BaZrPd2Sb2 [P-3m1, No. 164]; WC; mean density of states in a window of roughly ±0.2 eV centred on EF 0.476 states/eV per atom